| formula | case | theory | remark | reaction energy (each species adsorbed separately) [eV] |
|---|---|---|---|---|
| CH3C(CH2)CH3* dissociation to CH3C(CH)CH3* + H* on the RuAl(110) surface exposing both Al and Ru | - | optB88-vdW//rev-vdW-DF2 | not checked against measurements | -0.09 |
| reaction HCOOH* → CHOH* + O* on Ru(10-15) precovered with 2.2 TMM per nm² | 1.35 nm² cell, tmm: trimethylenemethane | optB88-vdW//rev-vdW-DF2 | not checked against measurements; the layer rearranges into a lower form than its reference; an adsorbed state may be short-lived; the layer has a lower arrangement that the search missed; the search may have missed a lower arrangement of the layer | -0.67 |